First-principles data

We ran transition-state theory on HSE06-D3(BJ)//r2SCAN+rVV10 on (cyclopentadienyl)tris(dimethylamido)hafnium adsorbed on a full inhibitor layer of methanethiol (bound by MeSH + OH* → CH3S* + H2O; 3.3 per nm²), less one molecule per cell, on amorphous HfO2 with 6.7 OH per 100 Å² of surface (1.19 nm² surface unit cell, gas-phase pressure of 10 Pa) (remark: not checked against measurements; one patch of a glass that a learned potential made; with estimated vibrations) and found that its log10 of the fractional coverage of physisorbed or chemisorbed intact molecules in equilibrium with the gas at 250 °C, not counting reactions is -1.7.
When a near-interface Si vacancy at SiO2 on Si(001) (model 3) (d = 2.0 Å into Si from interface 2, 4 bonded Si neighbours) is calculated with HISS (remark: one site in one model; one charge is only metastable; the defect moves or rebonds away from this site; includes a wider rearrangement of the stack; not converged with the cell's size; the same calculation in HSE06 missed its lab check), the +1/0 trap level above the silicon valence band edge is -1.39 eV, the 0/-1 trap level above the silicon valence band edge is 1.80 eV, the 0/-2 trap level above the silicon valence band edge is 1.83 eV and the -1/-2 trap level above the silicon valence band edge is 1.86 eV.
We ran GGA-PBEsol on H migration by the interstitial mechanism in hcp Ru [P63/mmc] (path: the lowest for long-range travel along one line) (remark: this method missed its lab check) and found that its lowest principal value of the elastic dipole difference, saddle point minus orientation-averaged ground state (positive = expansive) is -1.1 eV, its middle eigenvalue of ΔP = P_saddle − ⟨P_ground state⟩, with ⟨ ⟩ the average over orientations (positive for lattice expansion) is 3.7 eV and its largest principal value of the saddle-point elastic dipole tensor relative to the orientationally averaged ground-state dipole tensor (positive for lattice expansion) is 3.7 eV.
When gas-phase NH3⁺ formation via e⁻ + HfF3(NH3) → HfF3 + NH3⁺ + 2e⁻ is calculated with r2SCAN-D4//ωB97X-D3(BJ) (remark: not checked against measurements), the 0 K thermochemical limit for the reaction is 10.84 eV.
When Bi/GaSe monolayer with one upper-face Se monovacancy (one Bi atom, no substrate) is calculated with HSE06+rVV10 on r2SCAN+rVV10 geometries (remark: not checked against measurements; may not be converged), the through-sheet diffusion barrier from above, starting at the landing site is 3.77 eV and the out-of-plane diffusion barrier across the sheet from the bottom side, from the landing site is 1.01 eV.
We ran r2SCAN with HSE06 band edges on Gd on Mg's site in MgO [Fm-3m] (remark: a further charge may be stable; this method missed its lab check) and found that its upper limit of the stable charge-state range is 1 e and its lowest thermodynamically stable charge state is 0.00 e.
When the bond scission of adsorbed BF3 that gives BF2* and F* on molybdenum (321) is calculated with harmonic transition-state theory on RPBE//rev-vdW-DF2, the decadic logarithm of the forward rate coefficient in s⁻¹ at 200 °C is 8.6, the decadic logarithm of the forward rate coefficient in s⁻¹ at 300 °C is 9.3, the decadic logarithm of the forward rate coefficient in s⁻¹ at 400 °C is 9.9, the log10(k_rev/s⁻¹) at 300 °C, per site at unit coverages is 4.1 and the log10 of the reaction probability per incident gas molecule at 300 °C is -5.6.
When an In atom (bonded to 5 O at 2.05 to 2.27 Å) in reduced-density amorphous InGaZnO4 (ρ = 4.75 g cm⁻³) (undefected host, quenched structure no. 3) is calculated with HSE06 on r2SCAN geometries (remark: such values missed their lab check, which had only other elements; a learned potential made the glass), the indium-115 quadrupolar coupling C_Q is -187 MHz.
When the reaction AsH3(g) → AsH2* + H* (dissociative adsorption; AsH2 goes to the Ga atom and H to the As atom) at the two atoms of one dimer (bare Ga and bare As) on clean GaAs(001) with α-type c(4×4) reconstruction (middle dimer of the dimer group, 1.28 nm² slab cell) is calculated with transition-state theory on rev-vdW-DF2//r2SCAN+rVV10 (remark: r2SCAN+rVV10 missed its lab check on barriers), the log10 r (r in s⁻¹ per free site), from the gas phase at 1 Torr and 400 °C is -2.4, the log10 r (r in s⁻¹ per free site), from the gas phase at 1 Torr and 550 °C is -1.4, the log10 r (r in s⁻¹ per free site), from the gas phase at 1 Torr and 700 °C is -0.7, the log10 of the surface reaction rate constant in s⁻¹, starting from the adsorbed state, at 400 °C is 4.7, the log10 of the surface reaction rate constant in s⁻¹, starting from the adsorbed state, at 550 °C is 6.1 and the log10 of the surface reaction rate constant in s⁻¹, starting from the adsorbed state, at 700 °C is 7.2.
When a polycrystalline fcc Rh metallization line with a 1 nm insulating liner (trench twice as deep as wide, 295 K, diffuse walls, grain length a third of the conductor's width) is calculated with PBEsol + a Boltzmann-Landauer line model (remark: not checked against measurements; some of the line model's inputs missed their lab checks), the normalized line resistance R/L for a 12 nm trench width is 829 Ω/μm.
When gaseous Co(NH2)2⁺ (quintet, cation of: diamidocobalt) is calculated with ωB97X-D3(BJ), the charge on the Co atom from Hirshfeld population analysis (HPA) is 0.67 e, the Hirshfeld partial charge of each amido group is 0.16 e, the Hirshfeld spin density on Co is 2.73 and the sum of Hirshfeld atomic spin populations within each NH2 ligand is 0.64.
When the reaction CH3* + H* → CH4(g) (recombinative desorption) at two neighbouring top atoms (Ge-CH3 and Ge-H) on otherwise hydrogen-terminated Ge(111) surface (1.25 nm² slab cell) is calculated with r2SCAN+rVV10, the ZPE correction to the barrier is -0.11 eV and the ZPE correction to the reaction energy, with separated products as the final state is 0.01 eV.
When sodium in an interstitial position next to a substitutional boron dopant in Si-I (charge 0, C3v symmetry, local vibrational mode: the highest of 2) is calculated with r²SCAN, the Δω_harm (¹¹B→¹⁰B at defect B) is 28.6 cm^-1 and the ²⁸Si→³⁰Si isotope shift of the harmonic frequency for one Si atom 2.07 Å from the defect's B is -2.2 cm^-1.
We ran r²SCAN on a Ga atom (bonded to 4 O; 3.35 Å from the defect) at an O vacancy holding one H (charge -1; as H on metal; the missing O was bonded to 1 In and 2 Ga; nearest metals Ga at 1.5 Å, In at 1.6 Å, Ga at 2.3 Å, Ga at 3.3 Å and Zn at 3.6 Å) in amorphous InGaZnO_x (In/Ga/Zn molar ratio 1/4/1) (remark: not checked against measurements; a learned potential made the glass; metals trap two of the electrons, and in HSE06 such forms are almost never as stable as charge +1; without the cell's charged background, about 0.2 eV higher per unit of positive charge; with the core hole its sign may differ) and found that its Ga 1s XPS binding energy shift (initial-state approximation) referenced to the mean of all Ga sites in the defect-free film is 0.19 eV and its defect-induced initial-state shift in the Ga 1s binding energy of the same atom is -0.11 eV.
When the reaction Mo(CO)6 → Mo(CO)5* + CO at a full inhibitor layer of benzotriazole (bound by benzotriazole + OH* → C6H4N3* + H2O; 3.6 per nm²) on amorphous Al2O3 with 7.2 OH per nm² (1.11 nm² cell, gas at 10 Pa) is calculated with transition-state theory on optB88-vdW//r2SCAN+rVV10 (remark: not checked against measurements; from a constrained structure, not a true saddle; one patch of a glass that a learned potential made; the final products' energy is unknown; the slab has a lower form; with estimated vibrations), the common logarithm of the net per-site reaction rate in s⁻¹ at 150 °C, competition from other reactions ignored is -64.9, the common logarithm of the net per-site reaction rate in s⁻¹ at 250 °C, competition from other reactions ignored is -52.5 and the common logarithm of the net per-site reaction rate in s⁻¹ at 350 °C, competition from other reactions ignored is -44.1.
We ran ωB97M(2)//PBE0-D3(BJ) on the gas-phase reaction Ti(NEtMe)4 + HF → TiF(NEtMe)3 + HNEtMe (remark: not checked against measurements; the reactants first form a complex; the barrier from the reactants' complex may be much higher) and found that its HTS − ΣH(separated reactants) at 298 K, one step is -40.9 kJ mol⁻¹.